| crystal | symmetry | case | functional | remark | net spin moment [μ_B/atom] | experimental value |
|---|---|---|---|---|---|---|
| FeCoNi3 | Cmcm, #63 | (001) face, film thickness 6.9 Å | HISS | doubtful: the cells may be in different spin or electronic states, so their differences needn't come from the stated change | 1.55 | - |
| rubidium trichloromanganate (RbMnCl3) | P4/mbm, #127 | - | BLYP | not the ground state | 1.00 | - |
| CeAu4Zn2 | I4/mmm, #139 | (100) face, film thickness 3.5 Å | HSE | - | 0.16 | - |
| ordered Hf0.5Ti0.5VSe4 | C2/m, #12 | sheet, 2 ML | r²SCAN | - | 0.20 | - |
| FeRhAl2 | P4/mmm, #123 | (110) face, film thickness 8.2 Å | BEEF-vdW | - | 0.49 | - |
| Zn2Cr3AlSe8 | R-3m, #166 | - | r²SCAN | - | 0.64 | - |
| BaV2CoO8 | P-3, #147 | (10-10) face, film thickness 13.4 Å | r²SCAN+rVV10 | - | 0.30 | - |
| BaCrS2 | P4/nmm | (001) surface, 9.0 Å film | r²SCAN | - | 1.00 | - |
| VO | P4/nmm | (001) surface, 8.9 Å film | r²SCAN | doubtful: this method may have relaxed the cell to another structure than the given one | 1.43 | - |
| WTi2O6 | P-31m, #162 | - | r²SCAN | - | 0.22 | - |
| CoCu2Al2 | I4mm, #107 | (110) face, film thickness 4.2 Å | HISS | - | 0.36 | - |
| RbNa2NiO2 | I4/mmm, #139 | (100) face, film thickness 6.9 Å | r²SCAN | - | 0.17 | - |
| Mn3Ga | Pm-3m, #221 | - | WC | - | 1.05 | Mn3Ga (D022, I4/mmm): saturation moment per atom = 0.26 μB |
| TiVO4 | - | (110) film, thickness ≈ 14 Å, indexed as {112} in the underlying tetragonal cell, S substituted for the outermost O | r²SCAN | - | 0.17 | - |
| Fe5As | Cmmm, #65 | (010) face, film thickness 5.9 Å | HSE12s | - | 2.61 | - |
| NbFeSe2 | P21/c, #14 | sheet, layer count 1 | r²SCAN+D3(BJ) | - | 0.49 | - |
| MnIr2Ni6 | P-1, #2 | (001) face, film thickness 10.8 Å | GGA-PBEsol | not the ground state | 0.48 | - |
| Y2Fe3Al | P63/mmc, #194 | (10-10) face, film thickness 13.4 Å | vdW-DF2 | - | 0.79 | - |
| CrIr3 | Pm-3m, #221 | - | GGA-PBEsol | - | 0.28 | - |
| HfMn4As2 | P42/mnm | (100) surface, 6.9 Å film | GGA-PBEsol | doubtful | 0.67 | - |
| WCo4Al | P-3m1, #164 | (10-10) face, film thickness 4.0 Å | HSE | - | 1.29 | - |
| BiMnSe3 | P21/m, #11 | (010) face, film thickness 7.3 Å | HSE | - | 0.80 | - |
| Nb5Cr4Al | P4/mmm, #123 | (101) face, film thickness 12.2 Å | GGA-PBEsol | - | 0.19 | - |
| U2SbAsSe2 | P21/m, #11 | (010) face, film thickness 8.0 Å | GGA-PBEsol | - | 0.75 | - |